Simulation summary

MACE-MPA-0 (machine-learned potential) gives MnHgS2 (space group P3m1) (remark: not the ground state) an isotropic shear modulus μ (Hill approximation) of 12.66 GPa, a Young's modulus (Voigt–Reuss–Hill average) of 34.82 GPa, an elastic constant C11 of 62.14 GPa, an elastic constant C12 of 40.23 GPa, an elastic constant C13 of 33.95 GPa and an elastic constant C33 of 79.95 GPa. PW91 gives In4P2AsSb (space group P-4m2) (-1.5% biaxial strain in the (001) plane) a cell volume per atom of 28.8 Å3/atom. r²SCAN predicts that rock-salt SrTe has a cell volume per atom of 37.8 Å3/atom. rev-vdW-DF2 gives PbSiP2 (space group R3m) (pressurized to 2 GPa) a relative change in volume ΔV/V_0 of -6.551 %. revPBE predicts that rock-salt ScSb (space group Fm-3m) (remark: without LO-TO splitting) has a top zone-centre optical mode of 201 cm⁻¹. As measured, SiC (6H, P63mc) has a hole mass of 1 m_e (p-type, Hall measurements). GGA-PBE predicts that 51R-SiC (+4.5% biaxial strain parallel to (0001)) has a m_h* (harmonic average over directions) of 0.517 m_0, an E(ε) − E(0) of 68.88 meV atom⁻¹ and a mean in-plane stress σ_∥ (positive = tensile) of 21.38 GPa. MACE-MPA-0 (machine-learned potential) gives Cd6RuPtC2 (space group P4/mmm) a cell volume per atom of 18.0 Å3/atom. GGA-PBE predicts that Cs4HfTiCl12 (space group R-3m) (remark: without LO-TO splitting) has a top zone-centre optical mode of 350 cm⁻¹. PBEsol+U predicts that Mg2TiSiO6 (space group R3) (remark: doubtful) has a m_h* (harmonic average over directions) of 1.671 m_0. r²SCAN gives AgCuAl2 (space group R3m) a near-Fermi-level density of states (DOS, window half-width ≈ 0.2 eV) of 0.269 states/eV per atom and a Fermi-surface average of v_F of 9.541 10⁵ m/s. PBE+D3(BJ) predicts that InNbS4 (space group P-6m2) (+1.6% biaxial strain parallel to (0001)) has a lattice constant a of 3.455 Å, a c-axis lattice parameter of 11.74 Å, a theoretical density of 4.598 g/cm^3, a ⟨d_NN⟩ of 2.552 Å, a minimum first-shell distance around Nb of 2.500 Å and a longest Nb bond length in the first coordination shell of 2.500 Å. r²SCAN predicts that Ti2Ni2InP (space group R3m) (remark: doubtful: the gap is so narrow that the bands may be inverted) has an electron effective mass m* of 0.68 m_0. PBE+D3(BJ) gives ordered Mg0.25Zn0.75O (space group Amm2) (-1.2% biaxial strain parallel to (010)) a m_h* (harmonic average over directions) of 0.671 m_0, an E(ε) − E(0) of 2.329 meV atom⁻¹ and a mean in-plane stress σ_∥ (positive = tensile) of -2.361 GPa. GGA-PBEsol predicts that HfTiZr2O8 (space group P-42m) (-2% uniaxial strain along [001]) has an E(ε) − E(0) of 4.628 meV atom⁻¹ and a σ (uniaxial, tension positive) of -7.060 GPa. WC predicts that cubic BAs (space group F-43m) has an electron effective mass m* of 0.29 m_0. GGA-PBE gives anti-CdCl2-type Cs2O (pressurized to 2 GPa) a m_h* (harmonic average over directions) of 1.610 m_0.